Computed values

| compound | case | method | remark | surface segregation energy from a substitutional site in bulk Ru, solute at its most stable site on either fracture surface (negative if bound) [eV] |
|---|---|---|---|---|
| P at the (11-24)[1-100] symmetric tilt grain boundary in hcp Ru | one solute atom per 0.65 nm² | r2SCAN | not checked against measurements; the host has moments that may be an artifact | -3.42 |